SevenNet-l3i5 (machine-learned potential) gives a neutral Al vacancy in TiCo4Al (space group F-43m) (24-atom cell, from the pure elements) a formation energy E_f of 2.98 eV.

DFT (PBE) gives indium gallium aluminum nitride (In2GaAl3N6) (space group No. 8) a unit-cell edge length a of 12.11 Å, a b lattice parameter of 3.273 Å and a unit cell dimension c of 7.802 Å.

r2SCAN meta-GGA gives B_C (next to 3 Si and 1 Ti) in HfTi2Si3C6 (space group No. 157) (5.56% B-doped) a M_tot per cell of 0.999 μ_B and a largest single-site spin moment (m_max) of 0.267 μ_B.

AM05 gives In4GaPAs4 (space group No. 119) a formation energy per atom of -0.24 eV per atom.

PET-MAD-S 1.6 (machine-learned potential) predicts that Mg2PBr (space group No. 160) has a V/N of 27.3 Å^3/atom.

DFT (PBEsol) gives scandium gallium aluminum nitride (Sc2GaAl2N5) (space group No. 44) a V/N of 12.1 Å^3/atom.

SevenNet-0 (machine-learned potential) gives a (100) slab of palladium nickel silicide (PdNiSi2) (space group No. 31) (thickness t = 6.8 Å) a surface energy σ of 0.99 J m-2.

r2SCAN meta-GGA predicts that indium gallium aluminum nitride (InGa3Al2N6) (space group No. 156) has a theoretical max. energy gap near EF of 1.246 eV and a theoretical energy gap between occupied and unoccupied states of 1.246 eV.

r2SCAN meta-GGA gives Rb substituting for Ba in BaPtP (space group P213) (1 in 8) a N(E) within ~0.4 eV of EF of 0.366 states/eV per atom.

DFT (PBE) gives Se_N in zirconium nitride (Zr2N) (space group No. 136) (sublattice concentration 1/8) (remark: doubtful: it includes the strain energy of another functional's geometry) a ΔE_sub of 2.98 eV.

DFT (PBEsol) predicts that a (010) slab of GeSi3 (space group No. 26) (13.4 Å thick hydrogen-passivated film) has a conduction band minimum below the vacuum level of 3.78 eV.

PET-MAD-S 1.6 (machine-learned potential) gives titanium vanadium nitride (Ti4VN5) (space group No. 71) a V/N of 9.4 Å^3/atom.